1. tetragonal AlMn2Cr (space group P4/mmm), (110) surface plane, t_film = 4.0 Å: PBEsol (remark: doubtful) net magnetic moment 0.70 μB/atom
2. tetragonal Co2CaSb2 (space group I4/mmm), (100) surface plane, t_film = 8.5 Å: PBEsol net magnetic moment 0.37 μB/atom
3. orthorhombic SmOF (space group Pnma): r²SCAN+SOC net magnetic moment 1.66 μB/atom
4. rhombohedral Ni2RhBa2 (space group R-3m), (10-10) surface plane, t_film = 3.7 Å: PBEsol+SOC (remark: doubtful: a label or description may not fit the structure that was computed) net magnetic moment 0.08 μB/atom
5. W3MoC4, (100) film, about 7 Å thick ({11-20} on the underlying hexagonal axes), with Cr for the outermost Mo: r2SCAN net magnetic moment 0.13 μB/atom
6. monoclinic Ag2Cr2SbS6 (space group C2/m), (010) surface plane, t_film = 5.4 Å: PBEsol net magnetic moment 0.45 μB/atom
7. 1T-VSe2: rev-vdW-DF2 net magnetic moment 0.19 μB/atom
8. rhombohedral FeBiScMnO6 (space group R3): PBEsol net magnetic moment 0.70 μB/atom
9. cubic HgGd (space group Pm-3m), (110) surface plane, t_film = 7.8 Å: r2SCAN net magnetic moment 4.03 μB/atom
10. orthorhombic FeCa3N3 (space group Cmcm): vdW-DF-cx net magnetic moment 0.31 μB/atom
11. monoclinic RuGdO4 (space group P2_1/c): r2SCAN (remark: not the ground state) net magnetic moment 1.66 μB/atom
12. GaTi2N, (11-20) thin film, film thickness ~9 Å, plane indexed on the ordered lattice, Fe replacing the outermost Ti atoms: PBEsol net magnetic moment 0.28 μB/atom
13. PdGdSb, (10-10) thin film, thickness ~8 Å, Ni replacing the outermost Pd atoms: PBEsol net magnetic moment 2.34 μB/atom
14. rhombohedral GdBaO3 (space group R-3c), (10-10) surface plane, t_film = 5.3 Å: r2SCAN net magnetic moment 1.20 μB/atom
15. orthorhombic CrSbS3 (space group Pnma), (001) surface plane, t_film = 6.3 Å: LDA net magnetic moment 0.60 μB/atom
16. rhombohedral Ni3CoFe3 (space group R3m), (11-20) surface plane, t_film = 4.9 Å: r2SCAN net magnetic moment 1.89 μB/atom